First-principles data

compound & space group & system & functional & result \\
\hline
CuSnO$_{2}$ & Cm & 2D slab, 1 layer & DFT (LDA) & cleavage energy 0.41 J/m^2 \\
EuAgAs & P63/mmc & neutral As vacancy, 24-atom cell, from the pure elements & DFT-PBE & formation energy E$_{f}$ 2.66 eV \\